DFT results

crystal  symmetry  system  method  work function Φ [eV]
(112̄1)-oriented ScTi₂B₆ surface  #191  -  r²SCAN  4.18
(112)-oriented Ca₂AuIn₈ surface  #123  -  r²SCAN  3.78
LaInSb2  Pnma  (011) surface  r²SCAN  3.84
(001)-oriented RbBa₃O₂ surface  #59  -  r²SCAN  2.10
(311)-oriented Fe₃Ni surface  #123  -  r²SCAN  4.18
(011̄2)-oriented Sc₃SeS₂ surface  #164  -  r²SCAN  2.87
Mo2Pt  Cmcm  (311) surface  r²SCAN  4.61
(110)-oriented LiMg₂SbP surface  #63  -  LDA  3.66
In2AsSe  P4/mmm  (110) surface  r²SCAN  4.24
(114)-oriented PtCu₃Be₄ surface  #139  -  r²SCAN  5.07
(013)-oriented Fe₂Pd surface  #71  -  r²SCAN  4.63
(001)-oriented VMo₃N surface  #129  -  r²SCAN  3.73